[r²SCAN] CaF2 (space group Fm-3m), slip by 1/2[1-10] on (111), between atomic planes 0.79 Å apart, between its closer planes (remark: not checked against measurements; the crystal is soft or unstable, so it depends on the cell's height): unstable stacking fault energy γ_usf with relaxation only normal to the slip plane = 2424 mJ/m², fractional slip displacement at the energy maximum, relaxed only along the plane normal = 0.5, ideal shear strength (atoms relaxed only normal to the slip plane) = 23.30 GPa
[HSE06 + Boltzmann transport with a constant relaxation time] LuNi4As2 (space group P42/mnm), r2SCAN structure (remark: the same calculation in r2SCAN missed its lab check on Hall coefficients for a constant mean free path; the mean Hall coefficient's sign depends on the scattering that is assumed; so anisotropic that a polycrystal's value can lie far from the mean): ordinary RH at 295 K (H ∥ a, low-field limit, negative if electron-like) = 1.95 ×10⁻¹⁰ m³/C, low-field ordinary Hall coeff. (295 K, B ∥ c, n-type negative) = 5.89 ×10⁻¹⁰ m³/C, direction-averaged ordinary low-field Hall coefficient RH at 295 K (negative for electrons) = 3.27 ×10⁻¹⁰ m³/C
[transition-state theory on optB88-vdW//r2SCAN+rVV10] amorphous Al2O3 surface with an OH density of 7.2 nm⁻², MoO2Cl2 adsorbed on a full inhibitor layer of hexanethiol (bound by HexSH + OH* → C6H13S* + H2O; 4.5 per nm²), less one molecule per cell,, supercell area 1.11 nm², p_gas = 10 Pa (remark: not checked against measurements; one patch of a glass that a learned potential made; the slab has a lower form; with estimated vibrations): log10 of the equilibrium fractional coverage by the intact molecule at 400 °C, ignoring reactions = -8.5
[PBE0-D3(BJ)//ωB97X-D3(BJ)] gas-phase dissociative ionization e⁻ + BCl(OtBu) → B(OtBu)⁺ (as loosely held pieces) + Cl + 2 e⁻ (remark: not checked against measurements): thermochemical threshold Eth(0 K) = 11.42 eV
[rev-vdW-DF2] F-transfer step from adsorbed AlF3 to the Mo(110) surface, AlF3* → AlF2* + F*: d(Al–F) at the transition state for the bond being cleaved = 3.16 Å, abs(ν_imag) at the TS, rigid slab = 21 cm-1, q_Bader(ads) at the TS = -0.73 e, ZPE correction to Ea,fwd = -0.03 eV
[PBEsol on r2SCAN+rVV10 geometries] rock-salt MgO with 2 Be for Mg in 16 formula units, one quasi-random cell, (111) film at -1% biaxial strain, space group P1, pseudocubic axes a ≤ b ≤ c (remark: not checked against measurements): mean Z*aa(O) = -1.96 e, average Born dynamical charge of O along b = -1.96 e, average Born effective charge of O along the c axis = -1.96 e
[rev-vdW-DF2//r2SCAN+rVV10] bare C54 TiSi2(001) surface, reaction HfCp2Cl2 → Hf(C5H5)2Cl* + Cl* (HfCp2Cl2 = dichlorobis(cyclopentadienyl)hafnium), A = 1.57 nm² per cell (remark: not checked against measurements; the slab has a lower form): reaction energy with the products still adsorbed, referenced to the separated reactants = -1.81 eV
[LAK ΔSCF on r2SCAN geometries] a-InGaZnO4 cooled at a rate of 3 × 10¹² K/s, O atom (of a hydroxyl; neighbours Zn at 2.01 Å (which has 4 O), In at 2.28 Å (6 O), In at 2.30 Å (5 O); H at 0.987 Å; 0.99 Å from the defect) at interstitial H (charge +1; as a hydroxyl; nearest metals Zn at 2.4 Å, In at 2.6 Å, In at 2.7 Å, Zn at 2.9 Å and Zn at 3.0 Å) (remark: a learned potential made the glass; without the cell's charged background, about 0.2 eV higher per unit of positive charge): ΔBE(O 1s) relative to the O mean in the defect-free film = 1.93 eV